First-principles data

aluminum nitride, Ti–Li defect pair (Ti_Al–Li_Al), charge +1, spin 1, about C1 symmetry, nucleus: N with 3 Al at 1.89 to 1.90 Å and 1 Li at 2.28 Å, 3.45 Å from the atom with the most spin
functional: HSE06
remark: the ground state is unsure
p-projected spin magnetization within the atom's PAW sphere: 0.482 electrons

α-aluminum oxide, Zr–Si defect pair (Zr_Al–Si_Al), charge -1, spin 1/2, about C1 symmetry, nucleus: O with 1 Si at 1.75 Å and 3 Al at 1.87 to 2.13 Å, 3.58 Å from the atom with the most spin
functional: HSE06
remark: this charge is never the stable one
p-projected spin magnetization within the atom's PAW sphere: 0.003 electrons

cassiterite (tin dioxide), Zn incorporated on the Sn sublattice (Zn_Sn), charge +2, spin 2, about C2v symmetry, nucleus: O with 1 Zn at 2.08 Å and 2 Sn at 2.19 Å, 2.9 Å from the atom with the most spin, mean of 2 alike
functional: HSE06
remark: a lower, rearranged state exists
p-projected spin magnetization within the atom's PAW sphere: 0.722 electrons

HfO2 in Pca21, Ti on Hf's site next to Zr on Hf's site, charge +1, spin 1/2, about C1 symmetry, nucleus: O with 3 Hf at 2.05 to 2.15 Å, 2.71 Å from the atom with the most spin
functional: HSE06
remark: a lower, rearranged state exists; the electron may be partly the host's own
p-projected spin magnetization within the atom's PAW sphere: 0.032 electrons

monoclinic ZrO2 in P21/c, Ga on Zr's site next to a vacancy of O, charge +2, spin 1/2, on the O site with 3 Zr at a mean 2.09 Å, about C1 symmetry, nucleus: O with 1 Ga at 1.92 Å and 2 Zr at 2.07 to 2.20 Å, 2.57 Å from the atom with the most spin
functional: HSE06
p-projected spin magnetization within the atom's PAW sphere: 0.061 electrons

bixbyite indium(III) oxide, N–Ga defect pair (N_O–Ga_In), charge 0, spin 1/2, on the In site with 6 O at a mean 2.19 Å, about C1 symmetry, nucleus: O with 4 In at 2.15 to 2.22 Å, 2.88 Å from the atom with the most spin
functional: HSE06
p-projected spin magnetization within the atom's PAW sphere: 0.025 electrons

HZO in No. 7, Ag incorporated on the Hf sublattice (Ag_Hf), polar orthorhombic phase, Hf and Zr in alternate (001) planes, charge -2, spin 1/2, about C1 symmetry, nucleus: O with 1 Hf at 2.06 Å, 1 Zr at 2.06 Å and 1 Ag at 2.10 Å, 2.1 Å from the atom with the most spin
functional: HSE06
p-projected spin magnetization within the atom's PAW sphere: 0.111 electrons

gallium nitride, Mo incorporated on the Ga sublattice (Mo_Ga), charge +2, spin 1/2, about Cs symmetry, nucleus: N with 1 Mo at 1.93 Å and 3 Ga at 2.03 Å, 1.93 Å from the atom with the most spin
functional: HSE06
p-projected spin magnetization within the atom's PAW sphere: 0.012 electrons

β-gallium(III) oxide in No. 12, S–Fe defect pair (S_O–Fe_Ga), charge +2, spin 5/2, on the O site with 3 Ga at a mean 1.91 Å and the Ga site with 6 O at a mean 2.00 Å, about C1 symmetry, nucleus: O with 3 Ga at 1.89 to 2.07 Å and 1 Fe at 2.10 Å, 2.1 Å from the atom with the most spin
functional: HSE06
p-projected spin magnetization within the atom's PAW sphere: 0.057 electrons

hexagonal germania, F–F defect pair (F_O–F_O), charge -1, spin 1/2, about C1 symmetry, nucleus: O with 2 Ge at 1.72 to 1.82 Å, 1.82 Å from the atom with the most spin, the higher in isotropic coupling's size of 2 such
functional: HSE06
remark: this charge is never the stable one
p-projected spin magnetization within the atom's PAW sphere: 0.032 electrons

quartz (silica) in No. 154, S–Al defect pair (S_O–Al_Si), charge +2, spin 1/2, about C1 symmetry, nucleus: O with 2 Si at 1.59 to 1.64 Å, 3.05 Å from the atom with the most spin
functional: HSE06
p-projected spin magnetization within the atom's PAW sphere: 0.008 electrons

4H-SiC in P63mc, S on C's site next to interstitial O, 4H polytype, charge +1, spin 1/2, on the quasi-cubic site of C, about C1 symmetry, nucleus: O with 3 Si at 1.67 to 1.78 Å, part of the defect, 2.1 Å from the atom with the most spin
functional: HSE06
remark: this charge is never the stable one
p-projected spin magnetization within the atom's PAW sphere: 0.093 electrons